Simulation summary

[GGA-PBEsol] ZrFe4Al8 (I4/mmm), neutral Al vacancy (14-fold site), 26-atom cell, from the pure elements: defect formation energy = 2.60 eV
[r²SCAN] monoclinic Y4SiPTe2 (#10), neutral P-on-Si antisite defect (P_Si), 32-atom host supercell, chemical potentials taken from the elemental phases: defect formation energy = -1.93 eV